Calculated properties

Ca3Zn2Ga (space group P-3m1) (+0.5% biaxial strain in the (10-10) plane) was studied in MACE-MPA-0 (machine-learned potential), where its V/N equals 25.1 A^3/atom.
Within r²SCAN, Pb3AsO4F3 (space group P1) is found to have a theoretical lowest direct bandgap of 4.162 eV.
C2Cl4N3P (space group Cmcm) (-1% uniaxial strain along [001]) was studied in PET-OMat-S+D3(BJ) (machine-learned potential), where its V/N equals 19.4 A^3/atom.
Within GGA-PBEsol, Fe4PdAl2 (space group R-3m) (at 2 GPa) is found to have a magnetic moment of 1.16 μB per atom.